Q: What does r2SCAN give for Re3Pd [P63/mmc]?
A: The magnitude of the Pd quadrupole coupling constant is 23.3 MHz and the highest ν$_{NQR}$(Pd) is 6.99 MHz.

Q: What does r2SCAN give for La$_{3}$Ga$_{4}$Al$_{4}$ [Immm]?
A: The stiffness matrix element C$_{44}$ is 61.9 GPa, the stiffness matrix element C$_{55}$ is 60.3 GPa and the stiffness matrix element C$_{66}$ is 58.0 GPa.

Q: What does r²SCAN+rVV10 give for Rb2Hg2SnTe4 [C2/m]?
A: The energy separation between the two highest valence bands is 0.71 eV.

Task: estimate the r2SCAN result for YSn$_{3}$ [Amm2].
Answer: Re(ε) at 633 nm -12 and imaginary part of the dielectric constant at a wavelength of 633 nm 26

Task: estimate the r²SCAN shifted to the HSE06 gap result for α-BaCu$_{2}$Se$_{2}$.
Answer: calculated absorption onset energy minus bandgap 0.07 eV, absorption threshold for vertical transitions at α = 10 μm⁻¹ 2.62 eV, α$_{dir}$(589 nm) 5.1 per μm and theoretical maximum power conversion efficiency of a 0.5 μm thick solar cell from direct absorption 26.1 %

Q: What does r²SCAN+U give for RbSrUBr6 [P-31c]?
A: The effective mass of conduction electrons within the a–b plane is 12 mₑ.

Task: estimate the r²SCAN+U result for CaW2O2(PO4)2 [Fddd].
Answer: mean Bader atomic volume of calcium 12.5 Å³, mean Bader atomic volume of tungsten 11.7 Å³, mean Bader atomic volume of phosphorus 2.8 Å³ and mean Bader atomic volume of oxygen 13.8 Å³

Q: What does r2SCAN give for LaZrPt [P4/nmm]?
A: The reflectance at 450 nm is 52 %, the reflectance at 550 nm is 51 %, the reflectance at 633 nm is 53 % and the reflectance at 650 nm is 53 %.

Q: What does r2SCAN give for MnIn$_{2}$Zr$_{2}$S$_{6}$ [C2/m]?
A: The volume is 24.1 Å^3/atom.

Q: What does HSE06 give for francisite-type BiCu$_{3}$O$_{2}$(SeO$_{3}$)$_{2}$Br?
A: The calculated smallest direct gap is 3.08 eV and the bandgap calculated with spin–orbit coupling (SOC) is 2.89 eV.

Task: estimate the r2SCAN result for Ni$_{3}$Ir [Cmmm].
Answer: ΔH$_{f}$ 0.01 eV/atom

Q: What does r2SCAN give for Mg$_{3}$In$_{2}$Sn$_{6}$ [P$\bar{1}$]?
A: The indium 5s density of states at the Fermi energy per eV per indium atom is 0.15, the indium 5p density of states at the Fermi energy per eV per indium atom is 0.34, the tin 5s density of states at the Fermi energy per eV per tin atom is 0.085 and the tin 5p density of states at the Fermi energy per eV per tin atom is 0.43.

Task: estimate the r²SCAN shifted to the HSE06 gap result for NaMnAs [P4/nmm].
Answer: index of refraction at 589 nm for light polarized perpendicular to the c-axis 3.70 and RI at 589 nm (along c) 3.35

Q: What does HSE06 give for UTe2I2 [C2/m]?
A: The calculated band gap is 1.51 eV.

Q: What does r2SCAN give for PuPt [Cmcm]?
A: The shear modulus is 30.0 GPa, the E-modulus is 82.1 GPa, the Poisson ratio is 0.37, the density is 15.7 g/cc, the bulk modulus (K) is 101 GPa and the universal anisotropy index A^U is 0.43.

Q: What does r2SCAN give for CaMgRh [Imma]?
A: The absorptive part of the interband relative permittivity at 0.5 eV is 54, the absorptive part of the interband relative permittivity at 0.75 eV is 27, the absorptive part of the interband relative permittivity at 1 eV is 18, the absorptive part of the interband relative permittivity at 1.25 eV is 20, the absorptive part of the interband relative permittivity at 1.5 eV is 24 and the absorptive part of the interband relative permittivity at 2 eV is 14.

Task: estimate the r2SCAN result for LaY$_{3}$Ru [Cm].
Answer: lanthanum 5d occupation number per atom 2.4, centroid of the occupied La 5d PDOS (E$_{F}$ = 0) -1.49 eV, lanthanum 4f occupation number per atom 0.2, centroid of the occupied La 4f PDOS (E$_{F}$ = 0) -1.30 eV, yttrium 4d occupation number per atom 1.9 and centroid of the occupied Y 4d PDOS (E$_{F}$ = 0) -1.34 eV

Task: estimate the r2SCAN result for Tm$_{3}$Ni$_{6}$Si$_{2}$ [Im$\bar{3}$m].
Answer: ΔH$_{f}$ -0.71 eV/atom

Task: estimate the r2SCAN result for PuRhHg [Cmcm].
Answer: mercury 5d occupation number per atom 9.9 and centroid of the occupied Hg 5d PDOS (E$_{F}$ = 0) -7.60 eV

Q: What does r2SCAN give for RhGe$_{2}$ [I4/mcm]?
A: The absorptive part of the interband relative permittivity at 3 eV is 16 and the absorptive part of the interband relative permittivity at 5 eV is 15.

Q: What does r²SCAN+rVV10 give for Fr$_{2}$CdS$_{2}$ [Ibam]?
A: The average Bader charge of Fr is 0.79 e, the average Bader charge of Cd is 0.82 e and the average Bader charge of S is -1.20 e.

Task: estimate the HSE06 result for Rb$_{2}$CaNiBr$_{6}$ [Fm$\bar{3}$m].
Answer: largest absolute integrated magnetization in any Ni atomic sphere 1.67 μ_B

Task: estimate the r2SCAN result for La$_{3}$NiGe$_{2}$ [Pnma].
Answer: shear modulus 29.3 GPa, E-modulus 74.7 GPa, Poisson ratio 0.28, density 6.52 g/cc, bulk modulus (K) 54.4 GPa and universal anisotropy index A^U 0.65

Task: estimate the r2SCAN result for La$_{3}$CoGe [P2$_{1}$/m].
Answer: distance between the nearest lanthanum and cobalt atoms 2.35 Å and distance between the nearest cobalt and germanium atoms 2.56 Å

Task: estimate the r²SCAN+rVV10 result for OsOCl$_{2}$ [Immm].
Answer: linear pressure coefficient of E$_{g}$ -18.9 meV/GPa, calculated V(dE_g/dV) 0.57 eV, calculated rate of change of the minimum vertical gap with the natural logarithm of volume 0.52 eV, d ln M/d ln V 0.27 and bulk modulus (K) 30.3 GPa

Task: estimate the r2SCAN result for Li$_{2}$MgSiS$_{4}$ [Pmn2$_{1}$].
Answer: effective mass of holes in the a direction 0.71 mₑ, c-axis hole mass m$_{h}$,c 4.0 mₑ and hole effective mass along b 45 mₑ

Q: What does r²SCAN+U give for Fe$_{2}$ScF$_{9}$ [P$\bar{3}$m1]?
A: The iron 3d occupation number per atom is 5.5, the mean energy of the filled iron 3d states measured from the valence band edge is -4.53 eV, the scandium 3d occupation number per atom is 1.0, the mean energy of the filled scandium 3d states measured from the valence band edge is -2.24 eV, the fluorine 2p occupation number per atom is 5.7 and the mean energy of the filled fluorine 2p states measured from the valence band edge is -1.58 eV.

Q: What does r2SCAN give for V$_{6}$FePt [Amm2]?
A: The average iron spin moment with its induced spin polarisation included is 2.28 μ_B.

Q: What does r2SCAN give for Zr$_{2}$NiPd$_{3}$Al$_{2}$ [P3m1]?
A: The CIELAB lightness L* is 73, the a* coordinate in CIELAB color space is -3, the colour coordinate b* is -5 and the metric chroma C*$_{ab}$ is 6.

Task: estimate the r²SCAN shifted to the HSE06 gap result for CaB$_{2}$C$_{2}$ [I4/mcm].
Answer: index of refraction at 589 nm for light polarized perpendicular to the c-axis 7.13 and RI at 589 nm (along c) 4.77

Q: What does r2SCAN give for Y2Ir2Cu [Immm]?
A: The K$_{0}$ is 131 GPa.

Task: estimate the r2SCAN result for HfTiCu [P4/mmm].
Answer: absorptive part of the interband relative permittivity at 0.5 eV 62, absorptive part of the interband relative permittivity at 0.75 eV 45, absorptive part of the interband relative permittivity at 1 eV 38, absorptive part of the interband relative permittivity at 1.25 eV 34, absorptive part of the interband relative permittivity at 1.5 eV 26 and absorptive part of the interband relative permittivity at 2 eV 29